Within DFT-LDA, a neutral Sn-on-Ca antisite (site 1 of 2) in Ca2SnBiO6 (R3) (30-atom cell) (remark: doubtful: the average over energy may be far from the value at the Fermi level itself, and can even change the other way) is found to have a density of states within about 0.4 eV of the Fermi energy of 0.092 states/eV per atom.
Within GGA-PBEsol, an oxygen substitutional on nitrogen (ON) (5-fold site) in Ca3MnN3 (Cmcm, No. 63) (1 in every 12 substituted) is found to have a total magnetic moment per cell of 1 Bohr magnetons and a largest single-site spin moment (m_max) of 2.000 Bohr magnetons.
Sb4SiSe2S6 (R3m, No. 160) was studied in GGA-PBEsol, where its K0 equals 39 GPa.
Within PBEsol+D3, the (10-10) surface of Cs2LaAgI6 (P-3m1) (7.2 Å film) is found to have an ionization energy of 4.85 eV.
A phosphorus substitutional on nitrogen (PN) (site 1 of 6) in Hf3Zr2TaN6 (P3m1, No. 156) (4.17% P-doped) was studied in GGA-PBEsol, where its density of states within about 0.4 eV of the Fermi energy equals 0.291 states/eV per atom.
A (110)-oriented surface of VPd (P4/mmm, No. 123) (slab thickness = 5.6 Å) was studied in r²SCAN, where its E_vac − EF equals 4.52 eV.
CsH2I (Pmmn, No. 59) was studied in DFT-LDA, where its calculated bandgap energy equals 3.88 eV.
The (11-20) surface of Ta3MoGa2C2 (P3m1) (7.7 Å film) was studied in AM05 (remark: doubtful: it includes the strain energy of another functional's geometry), where its surface energy equals 2.91 J/m^2.
Ru2Co3NiAl6 (Pmmm, No. 47) was studied in optB88-vdW, where its density of states within about 0.4 eV of the Fermi energy equals 0.441 states/eV per atom.
Within DFT-LDA, neutral boron in an interstitial position (B_i) in Mg2IrCu3 (R-3m, No. 166) (24-atom cell, μi = μi(pure element)) is found to have a ΔEf of 0.92 eV.
Within GGA-PBEsol, KCrSeTe (R3m, No. 160) is found to have an electron effective mass m* of 0.35 m_0.
Within r²SCAN, AgNi3PdSn (R3m, No. 160) is found to have a calculated density of 9.904 g/cm³, an average nearest-neighbour interatomic distance of 2.553 Å, a lattice parameter a of 4.760 Å, a lattice parameter c of 13.05 Å, a mean separation ⟨d⟩ between nickel and its 6 closest neighbors of 2.444 Å and a mean separation ⟨d⟩ between palladium and its 6 closest neighbors of 2.573 Å.
Within TASK, an arsenic substitutional on sulfur (AsS) in Ga2S2Te (I4_1md, No. 109) (1 in every 12 substituted) (remark: doubtful) is found to have a total magnetic moment per cell of 0.333 Bohr magnetons and a largest single-site spin moment (m_max) of 0.066 Bohr magnetons.
ScIn2S4 (Imma, No. 74) was studied in r²SCAN, where its lattice parameter a equals 7.646 Å, its b-axis length equals 7.736 Å and its lattice parameter c equals 11.04 Å.
HfZr2Ag (P4/mmm, No. 123) was studied in HSE, where its density of states within about 0.2 eV of the Fermi energy equals 0.618 states/eV per atom.
Within r²SCAN, a neutral palladium-on-selenium antisite defect (PdSe) in Pd2Se3 (R-3c, No. 167) (30-site supercell, μ_Se at the Se-rich limit) (remark: doubtful: it includes the strain energy of another functional's geometry) is found to have a ΔEf of 1.81 eV.